First-principles data

1. amorphous InGaZnO4, O atom (bonded to 1 In and 2 Ga; 3.37 Å from the defect) at an O vacancy holding one H (charge -1; as H on metal; the missing O was bonded to 3 In and 1 Zn; nearest metals Zn at 1.6 Å, In at 1.9 Å, In at 2.4 Å, In at 2.4 Å and Ga at 3.5 Å): DFT (r2SCAN) (remark: such values missed their lab check; a learned potential made the glass; metals trap two of the electrons, and in HSE06 such forms are almost never as stable as charge +1) quadrupole coupling C_Q of ¹⁷O 5.38 MHz, field-gradient asymmetry η 0.52